Calculated properties

## In2AlN2As (Pm), (010) in-plane biaxial strain of -0.8%
DFT (PBEsol) results
maximum distance from N to its first-shell neighbors: 2.385 Å
(010) out-of-plane strain: 0.596 %

## Ti2N2O (Cmc21), under uniaxial strain of -3% in the [001] direction
DFT (PBE) results
maximum distance from N to its first-shell neighbors: 1.924 Å
mean lateral strain ε_lat: 0.940 %

## Mo3FeN4 (P2/m), under uniaxial strain of +1.5% in the [010] direction
DFT (PBE) results
maximum distance from N to its first-shell neighbors: 2.188 Å
mean lateral strain ε_lat: -0.401 %

## Zr3AlN (Cmcm), (001) in-plane biaxial strain of -1%
DFT (PBE) results
maximum distance from N to its first-shell neighbors: 2.322 Å
(001) out-of-plane strain: 0.679 %